Simulation summary

formula, space group, theory, remark, result
MoO₃(100) [Pnma]/MgO(100) [Fm3̄m] heterointerface, -, r²SCAN+rVV10 with HSE06 band edges, -, valence offset (film less substrate) -1.49 eV; conduction offset (film less substrate) -4.97 eV
NaScO₂(0001) [R3̄m]/Cu₂O(111) [Pn3̄m] junction, -, r²SCAN+rVV10, -, work of separation 0.607 J/m²; shortest distance across 2.45 Å; interface dipole -2.77 eV
"β-Al₀.₂₅In₀.₅Ga₁.₂₅O₃/β-Al₀.₇₅In₀.₅Ga₀.₇₅O₃, pseudomorphic on β-In₀.₅Ga₁.₅O₃(001)", -, a dielectric-dependent hybrid + SOC, this method failed a lab check: barrier for holes, hole barrier from the first layer into the second 0.122 eV
Fm-3m ZrO2(111) on Pbcn MgTe2O5(010), -, r²SCAN+rVV10 with HSE06 band edges, -, valence offset (film less substrate) -1.39 eV; conduction offset (film less substrate) 0.331 eV
Bi₁₂SiO₂₀(110) [I23]/Ag₄SiO₄(111) [P4₂/n] heterointerface, -, r²SCAN+rVV10 with HSE06 band edges, -, valence offset (film less substrate) -0.678 eV; conduction offset (film less substrate) 0.894 eV
HfNI/Bi₂Te₃ vdW heterojunction, -, r²SCAN+rVV10 with HSE06 band edges, this method failed a lab check: barrier for holes, hole barrier from the lower sheet into the upper -0.359 eV
"CdₓZn₁₋ₓO (x = 0.25)/Mg₀.₃₁₂₅Cd₀.₂₅Zn₀.₄₃₇₅O, pseudomorphic on Cd₀.₂₅Zn₀.₇₅O(0001)", -, HSE06 + SOC, this method failed a lab check: barrier for holes, hole barrier from the first layer into the second 0.222 eV
Ge(110) [Fd3̄m]/SrNb₂O₆(010) [P2₁/c] junction, -, r²SCAN+rVV10, -, work of separation 0.869 J/m²; shortest distance across 1.92 Å; interface dipole 1.13 eV
Os(0001)–ZrSiO₄(101) interface, -, r²SCAN+rVV10 with HSE06 band edges, -, electron barrier 3.30 eV
Imm2 Cu2GeTe3(010) on Fd-3m MgSc2S4(110), -, r²SCAN+rVV10, -, shortest distance across 2.29 Å; interface dipole -0.0980 eV
Li2AlF5, Cmcm, GW (G0W0@r²SCAN), -, calculated band gap 13.2 eV
"CdTe/CdSe₁₋ₓTeₓ (x = 0.8125), pseudomorphic on CdTe(001)", -, HSE06 + SOC, -, electron barrier from the first layer into the second -0.188 eV; hole barrier from the first layer into the second 0.0496 eV; calculated first layer's gap 1.27 eV; calculated second layer's gap 1.13 eV
Cr₂AlC(0001) [P6₃/mmc]/Ti₂AlC(0001) [P6₃/mmc] junction, -, r²SCAN+rVV10, -, work of separation 5.09 J/m²; shortest distance across 2.40 Å; contact potential -0.0744 eV
rock-salt protactinium monocarbide, -, DFT-r2SCAN, -, shear modulus 85 GPa; Young's modulus 220 GPa
Hf3SnO8, P1, DFT-r2SCAN, -, smallest cell that fits Si(111) within 2% 141 Å²; strain at the best simple match to Si(111) 24.4 %
Ti₂AlC(0001) [P6₃/mmc] deposited on ZnFe₂O₄(111) [Fd3̄m], -, r²SCAN+rVV10 with HSE06 band edges, this method failed a lab check: a barrier's change between two metals on one substrate, electron barrier 0.856 eV; hole barrier 2.03 eV